ZnGa2GeAs4 (I-42m); DFT (r2SCAN); shear modulus: 46 GPa; Young's modulus: 113 GPa
monoclinic RbNaLiTlF6 (P2_1/c); DFT (r2SCAN); shear modulus: 17 GPa; Young's modulus: 43 GPa